Calculated properties

Compound, System, Theory, Remark, Result
aqueous cleavage of the B-O bond of B(OH)2-OSi(OH)3 (a cluster model of borosilicate glass) by acetic acid, "3 additional explicit water molecules, 1 M etchant, associative mechanism", ωB97M-V/SMD//B3LYP-D4, this method missed its lab check, "electronic energy of the reactant complex relative to the isolated reactants -48.5 kJ mol⁻¹; electronic energy of the first transition state (B–O bond formation with hydrogen transfer) with respect to the isolated reactants -9.0 kJ mol⁻¹; electronic energy of formation of the first intermediate (adduct) from the isolated reactants -21.7 kJ mol⁻¹; ΔE(TS2, H transfer) relative to separated reactants -10.0 kJ mol⁻¹; electronic energy of the second intermediate (adduct) relative to the isolated reactants -11.0 kJ mol⁻¹; electronic energy of the boron–oxygen bond cleavage transition state (TS3) referenced to the infinitely separated reactants -6.3 kJ mol⁻¹"
"breaking of the Si-Ge bond in a cluster model of SiGe, SiH2F-GeH3, on reaction with OH⁻ in the aqueous phase", "3 additional explicit water molecules, 1 M etchant, associative mechanism", ωB97M-V/SMD//B3LYP-D4, this method missed its lab check, "electronic energy of the reactant complex relative to the isolated reactants -19.1 kJ mol⁻¹; electronic energy of formation of the first intermediate (adduct) from the isolated reactants -94.0 kJ mol⁻¹; electronic energy of the second transition state (Si–Ge bond breaking) with respect to the isolated reactants -88.8 kJ mol⁻¹; electronic energy of IM2 (bond cleaved, new group attached to the centre) with respect to the isolated reactants -96.4 kJ mol⁻¹; E_elec(TS3, H transfer) − ΣE_elec(isolated reactants) -75.2 kJ mol⁻¹; Eel(product complex) − Eel(separated reactants) -164.4 kJ mol⁻¹"
the aqueous cleavage of the Si-N bond of Si(NHSiH3)3-NH2 (a cluster model of silicon nitride) by F⁻, "3 further explicit waters, etchant at 1 mol/L, associative path", ωB97M-V/SMD//B3LYP-D4, this method missed its lab check, "electronic energy of the reactant complex relative to the isolated reactants -43.4 kJ mol⁻¹; electronic energy of TS1 (Si–F bond formation) relative to the isolated reactants -25.8 kJ mol⁻¹; electronic energy of formation of the first intermediate (adduct) from the isolated reactants -42.2 kJ mol⁻¹; ΔE(TS2, H transfer) relative to separated reactants -34.3 kJ mol⁻¹; electronic energy of the second intermediate (adduct) relative to the isolated reactants -50.9 kJ mol⁻¹; electronic energy of the silicon–nitrogen bond cleavage transition state (TS3) referenced to the infinitely separated reactants -8.0 kJ mol⁻¹"
aqueous cleavage of the Si-O bond of Si(OH)2(O⁻)-OSiH3 (a cluster model of SiO2 in an alkali) by water, "in neat water with 3 additional explicit waters, associative route", ωB97M-V/SMD//B3LYP-D4, this method missed its lab check, "electronic energy of the reactant complex relative to the isolated reactants -62.8 kJ mol⁻¹; electronic energy of TS1 (Si–O bond formation) relative to the isolated reactants -15.4 kJ mol⁻¹; electronic energy of the intermediate (IM, adduct) relative to the separated-reactant asymptote -55.6 kJ mol⁻¹; electronic energy of the second transition state (Si–O bond breaking) with respect to the isolated reactants -26.9 kJ mol⁻¹; Eel(product complex) − Eel(separated reactants) -62.6 kJ mol⁻¹"
the aqueous oxidation of the Si-C bond of Si(OSiH3)3-CH3 (a cluster model of a low-k organosilicate) by HO2⁻, "3 further explicit waters, etchant at 1 mol/L, multistep oxidation", ωB97M-V/SMD//B3LYP-D4, this method missed its lab check, "electronic energy of the reactant complex relative to the isolated reactants -31.0 kJ mol⁻¹; electronic energy of TS1 (Si–O bond formation) relative to the isolated reactants -16.4 kJ mol⁻¹; electronic energy of the intermediate (IM, adduct) relative to the separated-reactant asymptote -56.9 kJ mol⁻¹; Eel(product complex) − Eel(separated reactants) -408.5 kJ mol⁻¹"
Si–O bond cleavage in SiF3-OSiH3 (a cluster model of SiO2) by aqueous F⁻ in the presence of NH4⁺, "3 additional explicit water molecules, 1 M preassociated etchant, associative pathway", ωB97M-V/SMD//B3LYP-D4, this method missed its lab check, "electronic energy of the reactant complex relative to the isolated reactants -26.1 kJ mol⁻¹; electronic energy of formation of the first intermediate (adduct) from the isolated reactants -96.1 kJ mol⁻¹; ΔEel(TS2, Si–O formation) vs. separated reactants -81.2 kJ mol⁻¹; electronic energy of the second intermediate (adduct) relative to the isolated reactants -105.1 kJ mol⁻¹; electronic energy of TS3 (3 H transfers) relative to the separated reactants -62.3 kJ mol⁻¹; electronic energy of INT3 (adduct) relative to the separated reactants -83.9 kJ mol⁻¹"
aqueous cleavage of the Si-O bond of Si(CH=CH2)(OH)2-OSiH3 (a cluster model of a low-k film or a silane's monolayer) by F⁻, "3 additional explicit water molecules, 1 M etchant, associative mechanism", ωB97M-V/SMD//B3LYP-D4, this method missed its lab check, "electronic energy of the reactant complex relative to the isolated reactants -61.2 kJ mol⁻¹; electronic energy of TS1 (Si–F bond formation) relative to the isolated reactants -39.1 kJ mol⁻¹; electronic energy of the intermediate (IM, adduct) relative to the separated-reactant asymptote -49.7 kJ mol⁻¹; electronic energy of the second transition state (Si–O bond breaking) with respect to the isolated reactants -19.9 kJ mol⁻¹; Eel(product complex) − Eel(separated reactants) -42.6 kJ mol⁻¹"
"reaction Si(OH)3-OAl(OH)2(H2O) + OH⁻ (aqueous Si–O cleavage, Al silicate cluster model)", "3 additional explicit water molecules, 1 M etchant, associative mechanism", ωB97M-V/SMD//B3LYP-D4, "this method missed its lab check; includes the metal's uptake of water; the metal may hold too few waters; forms with a further bridge, which can be much lower, were left out", "electronic energy of the reactant complex relative to the isolated reactants -161.7 kJ mol⁻¹; ΔEel(separated reactants → TS1, Si–O formation + 2 H transfers) -49.1 kJ mol⁻¹; electronic energy of the intermediate (IM, adduct) relative to the separated-reactant asymptote -107.1 kJ mol⁻¹; electronic energy of the second transition state (Si–O bond breaking) with respect to the isolated reactants -101.2 kJ mol⁻¹; Eel(product complex) − Eel(separated reactants) -140.5 kJ mol⁻¹"
breaking of the Si–C bond in Si(OH)3-CH2SiH3 (model cluster for SiC or SiCO) by aqueous HF, "reactants plus 3 explicit H2O, etchant conc. 1 M, dissociative mechanism", ωB97M-V/SMD//B3LYP-D4, this method missed its lab check, "electronic energy of the reactant complex relative to the isolated reactants -34.5 kJ mol⁻¹; electronic energy of the first transition state relative to the separated reactants (H transfer) 101.7 kJ/mol; electronic energy of the first intermediate relative to the separated reactants (with the bond whole) 98.8 kJ/mol; E_elec(TS2, Si–C breaking and H transfer) − E_elec(separated reactants) 116.9 kJ mol⁻¹; electronic energy of the second intermediate relative to the separated reactants (with the bond broken and nothing in its place) 67.7 kJ/mol; Eel(product complex) − Eel(separated reactants) -135.2 kJ mol⁻¹"
HF-assisted water attack on Si(SiH3)3–F (molecular model of halogen-etched silicon) with Si–F bond rupture in aqueous solution, "3 additional explicit water molecules, 1 M etchant, associative mechanism", ωB97M-V/SMD//B3LYP-D4, this method missed its lab check, "electronic energy of the reactant complex relative to the isolated reactants -36.1 kJ mol⁻¹; electronic energy of the intermediate (IM, adduct) relative to the separated-reactant asymptote -12.0 kJ mol⁻¹; E_elec(TS2, Si–F breaking and H transfer) − E_elec(separated reactants) 12.1 kJ mol⁻¹; Eel(product complex) − Eel(separated reactants) -8.6 kJ mol⁻¹"
"aqueous cleavage of the Si-N bond of Si(OH)-NH at a corner of the cage Si4(NH)6, whose other corners bear H (a cluster model of silicon nitride) by acid hydrolysis with H3O⁺", "3 additional explicit water molecules, 1 M etchant, associative mechanism", ωB97M-V/SMD//B3LYP-D4, this method missed its lab check, "electronic energy of the reactant complex relative to the isolated reactants -92.2 kJ mol⁻¹; electronic energy of TS1 (Si–O bond formation) relative to the isolated reactants -75.3 kJ mol⁻¹; electronic energy of the intermediate (IM, adduct) relative to the separated-reactant asymptote -87.8 kJ mol⁻¹; E_elec(TS2, Si–N breaking and H transfer) − E_elec(separated reactants) -79.1 kJ mol⁻¹; Eel(product complex) − Eel(separated reactants) -185.7 kJ mol⁻¹"
the aqueous cleavage of the Si-Si bond of SiH(NH2)2-SiH3 (a cluster model of silicon-rich nitride) by HF2⁻, "3 further explicit waters, etchant at 1 mol/L, associative path", ωB97M-V/SMD//B3LYP-D4, this method missed its lab check, "electronic energy of the reactant complex relative to the isolated reactants -36.8 kJ mol⁻¹; electronic energy of TS1 (Si–F bond formation) relative to the isolated reactants -40.4 kJ mol⁻¹; electronic energy of formation of the first intermediate (adduct) from the isolated reactants -98.6 kJ mol⁻¹; ΔEel(TS2, Si–F formation) vs. separated reactants -55.6 kJ mol⁻¹; electronic energy of the second intermediate (adduct) relative to the isolated reactants -82.9 kJ mol⁻¹; electronic energy of the third transition state relative to the separated reactants (Si-Si breaks) -60.3 kJ/mol"